Simulation summary

According to r2SCAN meta-GGA, tetragonal ZrTaRu2(114) surface [P4/mmm] has a surface energy of 2.3 J/m².
At the r2SCAN meta-GGA level, the (111) surface of Y8Ni8CuBi7 [F-43m] (no spin) shows a surface energy of 1.3 J/m².
According to r2SCAN+rVV10, the (11-20) surface of AlSe [R3m] has a surface energy of 0.9 J/m².
According to r2SCAN meta-GGA, rhombohedral Hf2Mn3Ir(01-15) surface [R-3m] has a surface energy of 2.2 J/m².
At the r2SCAN meta-GGA level, monoclinic Ba2MgO3(010) surface [C2/c] shows a surface energy of 0.6 J/m².
At the r2SCAN meta-GGA level, the (11-20) surface of MgTi2Ir3 [P-3m1] shows a surface energy of 1.8 J/m².
At the r2SCAN+rVV10 level, NiAs-type zirconium monotelluride(10-12) surface shows a surface energy of 1.0 J/m².
At the r2SCAN meta-GGA level, the (110) surface of CeNi2Sn2 [P4/nmm] shows a surface energy of 1.4 J/m².
At the r2SCAN meta-GGA level, löllingite-type ruthenium diarsenide(110) surface shows a surface energy of 1.6 J/m².
At the r2SCAN+rVV10 level, the (101) surface plane of dimorphite (tetraarsenic trisulfide) shows a surface energy of 0.1 J/m².
According to r2SCAN meta-GGA, monoclinic Pr3Si2S8Cl(312) surface [C2/c] has a surface energy of 0.5 J/m².
According to r2SCAN meta-GGA, monoclinic AgIn(SeO4)2(001) surface [C2/m] has a surface energy of 0.3 J/m².
At the r2SCAN meta-GGA level, orthorhombic Mn3Co(001) surface [Cmcm] shows a surface energy of 2.0 J/m².
At the r2SCAN+rVV10 level, the (01-1) surface of HgAlI4 [P-1] shows a surface energy of 0.2 J/m².
According to r2SCAN meta-GGA, the (013) surface of CaCu6In6 [Immm] has a surface energy of 1.0 J/m².
According to r2SCAN meta-GGA, hexagonal ZrTc2(10-11) surface [P6_3/mmc] has a surface energy of 2.7 J/m².